crystal & symmetry & case & functional & result \\
\hline
MgSiAsP & C2, #5 & chemically ordered, C2 & SevenNet-0 (machine-learned potential) & bulk modulus B 64 GPa \\
RbNa2VO4 & I-42m, #121 & - & HSE06 & density ρ 3.205 g/cm3; mean nearest-neighbour (NN) spacing 2.012 angstrom; unit-cell parameter a 5.797 angstrom; lattice parameter c 7.598 angstrom; mean distance d_avg of the 8 nearest atoms from the Rb site 3.009 angstrom \\
Ba2SrS3 & P-3m1, #164 & - & PBEsol+D3(BJ) & enthalpy of formation -2.51 eV/atom \\
RhAgPtNiAl4 & Pmmm, #47 & - & HSE06 & mean atomic volume 13.8 A^3/atom \\